rev-vdW-DF2 run on titanium molybdenum selenide TiMo₂Se₆ (space group P3m1, No. 156), sheared by +3.6% between the [11̄00] and [112̄0] axes finished: E_strain = 4.404 meV per atom, shear stress τ = 1.921 GPa
EAM (force field) run on Pt3CuNiAl3 (space group I4mm), -1% biaxial strain in the (100) plane finished: E_strain = 2.255 meV per atom, ⟨σ_∥⟩ (tension positive) = -2.540 GPa
DFT (PBEsol) run on Zr3NiO (space group Cmcm), +2.25% biaxial strain in the (010) plane, other dimensions held finished: E_strain = 17.88 meV per atom, ⟨σ_∥⟩ (tension positive) = 7.908 GPa
PET-OMat-S (machine-learned potential) run on chalcopyrite SnZnAs₂, (001) plane strained biaxially by +1.5% finished: E_strain = 2.596 meV per atom, ⟨σ_∥⟩ (tension positive) = 1.035 GPa
optPBE-vdW run on 413 MAX phase AlTi₄N₃, (101̄0) plane strained biaxially by +2% finished: E_strain = 11.16 meV per atom, ⟨σ_∥⟩ (tension positive) = 7.710 GPa
MACE-MPA-0 (machine-learned potential) run on Re-Au-Cu compound ReAu₃Cu (space group C2/c, No. 15), -3% (100) biaxial strain, out-of-plane dimension fixed finished: E_strain = 40.45 meV per atom, ⟨σ_∥⟩ (tension positive) = -14.98 GPa
MACE-MPA-0 (machine-learned potential) run on Ni-Rh-Co compound NiRh₃Co₄ (space group P4mm, No. 99), uniaxial strain ∥ [110]: -2.25%, transverse dimensions constant finished: E_strain = 6.745 meV per atom, σ (uniaxial, tension positive) = -8.038 GPa
rVV10 run on SiH4 (space group I-43m), -1.6% biaxial strain in the (111) plane finished: E_strain = 0.334 meV per atom, ⟨σ_∥⟩ (tension positive) = -0.275 GPa
PET-MAD-S 1.6+D3(BJ) (machine-learned potential) run on demicheleite-(Br) (BiSBr) (space group Pnma), +3.6% biaxial strain in the (010) plane, other dimensions held finished: E_strain = 8.835 meV per atom, ⟨σ_∥⟩ (tension positive) = 1.222 GPa
PET-MAD-S 1.6 (machine-learned potential) run on Nb-Ru-Ni compound Nb₃Ru₅Ni₄ (space group Pmmm, No. 47), -3% (100) biaxial strain, out-of-plane dimension fixed finished: E_strain = 41.08 meV per atom, ⟨σ_∥⟩ (tension positive) = -17.60 GPa
PET-OMat-S (machine-learned potential) run on Ti-Sn compound Ti₂Sn (space group P6₃/mmc, No. 194), (101̄0) plane strained biaxially by -2.4% finished: E_strain = 14.35 meV per atom, ⟨σ_∥⟩ (tension positive) = -5.397 GPa
r2SCAN meta-GGA run on zinc gallium tin oxide ZnGa₂SnO₆ (space group R3, No. 146), uniaxial strain ∥ [112̄0]: +3%, transverse dimensions constant finished: E_strain = 9.697 meV per atom, σ (uniaxial, tension positive) = 9.792 GPa
SevenNet-0 (machine-learned potential) run on Ta-V-Pd compound Ta₆V₂Pd (space group Immm, No. 71), uniaxial strain ∥ [010]: +1.5%, transverse dimensions constant (remark: doubtful: it relaxed to a cell whose proportions differ from the given one's by over 8%) finished: E_strain = 2.841 meV per atom, σ (uniaxial, tension positive) = 3.490 GPa
PET-OMat-S (machine-learned potential) run on Cr-Ir compound Cr₈Ir (space group I4/mmm, No. 139), uniaxial [001] strain of -3% finished: E_strain = 12.12 meV per atom, σ (uniaxial, tension positive) = -11.10 GPa
DFT (PBEsol) run on ordered In₀.₈₇₅Ga₀.₁₂₅Sb (space group P4̄m2, No. 115), uniaxial [110] strain of +1.6% finished: E_strain = 0.926 meV per atom, σ (uniaxial, tension positive) = 0.604 GPa
GFN1-xTB (tight binding) run on CaGa4O7 (space group C2/c), +4.5% shear strain between [100] and [010] finished: E_strain = 1.986 meV per atom, shear stress τ = 1.068 GPa
DFT (PBEsol) run on yttrium gallium oxide Y₃GaO₆ (space group Cmc2₁, No. 36), uniaxial [100] strain of +1.6% finished: E_strain = 2.140 meV per atom, σ (uniaxial, tension positive) = 3.474 GPa
r2SCAN meta-GGA run on FePSe (space group P21/c), +0.75% uniaxial strain along [001] finished: E_strain = 0.822 meV per atom, σ (uniaxial, tension positive) = 2.543 GPa
rev-vdW-DF2 run on ordered Sn₀.₅Ge₀.₅Se₀.₂₅Te₀.₇₅ (space group Pm, No. 6), uniaxial [010] strain of +0.8% finished: E_strain = 0.221 meV per atom, σ (uniaxial, tension positive) = 0.320 GPa
PET-OMAD-S (machine-learned potential) run on Y3ZrRh4 (space group P4/mmm), +2% biaxial strain in the (001) plane finished: E_strain = 5.898 meV per atom, ⟨σ_∥⟩ (tension positive) = 2.463 GPa
r2SCAN meta-GGA run on GaAl3As2P2 (space group Pm), -4.5% uniaxial strain along [010] finished: E_strain = 19.17 meV per atom, σ (uniaxial, tension positive) = -6.442 GPa
PET-OMat-S (machine-learned potential) run on Au-Pd-Cu-Sn compound AuPd₂CuSn₂ (space group P3m1, No. 156), uniaxial strain ∥ [11̄00]: +1%, transverse dimensions constant finished: E_strain = 0.744 meV per atom, σ (uniaxial, tension positive) = 1.319 GPa
DFT (PBEsol) run on Rh2RuAl4 (space group R3m), +2% biaxial strain in the (0001) plane finished: E_strain = 10.67 meV per atom, ⟨σ_∥⟩ (tension positive) = 5.728 GPa
r2SCAN+SOC run on ordered Sc₀.₆In₀.₄N (space group Immm, No. 71), (100) plane strained biaxially by +3% finished: E_strain = 27.94 meV per atom, ⟨σ_∥⟩ (tension positive) = 12.00 GPa
EAM (force field) run on Ni3Co (space group P63/mmc), -2.4% biaxial strain in the (0001) plane finished: E_strain = 16.65 meV per atom, ⟨σ_∥⟩ (tension positive) = -10.63 GPa
LDA+U run on ordered Mg₀.₅Zn₀.₅O (space group P3m1, No. 156), uniaxial [112̄0] strain of +3% finished: E_strain = 3.737 meV per atom, σ (uniaxial, tension positive) = 3.666 GPa
MACE-MPA-0 (machine-learned potential) run on yttrium niobium oxide Y₅Nb₂O₁₂ (space group C2/m, No. 12), (001) plane strained biaxially by -2% finished: E_strain = 9.573 meV per atom, ⟨σ_∥⟩ (tension positive) = -5.789 GPa
PET-OMat-S (machine-learned potential) run on Al₂Zn₃S₅Se (space group R3, No. 146), (0001) plane strained biaxially by +1% finished: E_strain = 1.324 meV per atom, ⟨σ_∥⟩ (tension positive) = 1.016 GPa
MACE-MPA-0 (machine-learned potential) run on TiSiC₂ (space group P6₃mc, No. 186), sheared by +1.2% between the [0001] and [112̄0] axes finished: E_strain = 0.332 meV per atom, shear stress τ = 0.761 GPa
DFT (PBEsol) run on lead tin sulfide Pb₂SnS₃ (space group Pmmn, No. 59), +1% (001) biaxial strain, out-of-plane dimension fixed finished: E_strain = 2.300 meV per atom, ⟨σ_∥⟩ (tension positive) = 1.498 GPa
PET-OMAD-S (machine-learned potential) run on Mo₂TiSi₃Ge₃ (space group C2, No. 5), uniaxial [010] strain of +2.4% finished: E_strain = 6.405 meV per atom, σ (uniaxial, tension positive) = 5.838 GPa
MACE-MPA-0+D3(BJ) (machine-learned potential) run on B-Ta2O5 (space group C2/c), +1% biaxial strain in the (001) plane finished: E_strain = 1.984 meV per atom, ⟨σ_∥⟩ (tension positive) = 2.597 GPa